Calculations on rock-salt MgSe in Fm-3m with r2SCAN meta-GGA yield a mass per unit volume of 4.20 g/cm^3, a ΔE vs. competing phases of 14 meV per atom and a cohesive energy of the solid of 3.58 eV atom⁻¹. As measured, it has a density of 4.2 g/cm³ (rock salt). As measured, MgSe (phase not stated) has a cohesive energy of 662 kJ/mol, or 3.43 eV per atom (heats of formation).

Calculations on a (221)-oriented surface of LiAg$_{3}$ in Pm$\bar{3}$m with r2SCAN meta-GGA yield an electron work function of 3.86 eV.

With r²SCAN+rVV10, we obtain for a (100)-oriented surface of orthorhombic potassium calcium trichloride a specific surface energy of 0.41 J m-2.

With r2SCAN meta-GGA, we obtain for ScOsP in R3 a volume per atom of 14.9 A^3/atom.

With r2SCAN meta-GGA, we obtain for the (51-1) surface of Mg8Hg4Zn4TeS15 in Cm a specific surface energy of 0.48 J m-2.

Calculations on G-phase Sc$_{6}$Ni$_{16}$Ge$_{7}$ with r2SCAN meta-GGA yield a v$_{F}$ (rms) of 2.53 10⁵ m/s, an ω$_{p}$,a of 2.84 eV, a plasma frequency ω$_{p}$ along b of 2.84 eV and a c-axis plasma frequency of 2.84 eV.

Calculations on Ag$_{16}$Mg$_{7}$SbO$_{32}$ in I$\bar{4}$ with r2SCAN meta-GGA yield a net magnetization of 0.00 μB/atom.

With HSE06 hybrid DFT, we obtain for Cd12Zn3GeSe16 in I-43m a calculated bandgap of 1.26 eV.

With r²SCAN+U, we obtain for Mg$_{3}$Mn$_{5}$O$_{4}$(BO$_{3}$)$_{4}$ in P1 a volume per atom of 9.9 A^3/atom.

With r2SCAN meta-GGA, we obtain for HfTi$_{2}$P in P4$_{2}$/n a volume per atom of 16.6 A^3/atom.

Calculations on a neutral Cd vacancy in Mg2CdZn2S5 in Cmc21 with r2SCAN meta-GGA yield a ΔM$_{tot}$ per vacancy of 0.00 Bohr magnetons.

Calculations on ScMgCo$_{4}$B$_{4}$ in P2$_{1}$/m (elements: metals) with r2SCAN meta-GGA yield a lowest antisite pair formation energy of 0.00 eV.

Calculations on a (211)-oriented surface of anti-Th3P4-type La$_{4}$Sb$_{3}$ with RPBE yield a RPBE-calculated oxygen adsorption energy ΔE_O* of -3.068 eV.

Calculations on TlGaTe$_{2}$ (thallium gallium ditelluride) in I4/mcm with the study of doping limits (r²SCAN, against HSE06's band edges) yield an upper limit of the Fermi level under n-type doping, measured down from the CBM of -0.15 eV.

With r2SCAN meta-GGA, we obtain for ZrZn2Ga in P4/mmm a lowest antisite pair formation energy of 0.11 eV.

Calculations on PbAc$_{2}$I$_{2}$ in R$\bar{3}$m with r²SCAN+rVV10 yield a calculated bandgap of 0.59 eV.